Q: What does r2SCAN+rVV10 give for wurtzite GaN with Fe on 4.17% of the cation sites (stress-free, one quasi-random Ga46Fe2N48 cell, single domain) (remark: not checked against measurements)?
A: The second-order elastic constant C11 is 358 GPa, the second-order elastic constant C12 is 137 GPa, the second-order elastic constant C13 is 101 GPa, the second-order elastic constant C33 is 396 GPa and the second-order elastic constant C44 is 94 GPa.

Q: What does r2SCAN+rVV10 give for Ho-substituted polar orthorhombic ZrO2 with Ho on 18.8% of cation sites and 4.69% of the O sites vacant to compensate it (stress-free, one quasi-random Zr26Ho6O61 cell, single domain, axis 1 the long one and 3 along the polarization as counted from fluorite) (remark: not checked against measurements; the polar phase is strongly distorted; a more distorted form of the stress-free polar phase is lower)?
A: The second-order elastic constant C11 is 308 GPa, the second-order elastic constant C22 is 380 GPa, the second-order elastic constant C33 is 381 GPa, the second-order elastic constant C23 is 132 GPa, the second-order elastic constant C13 is 103 GPa and the second-order elastic constant C12 is 127 GPa.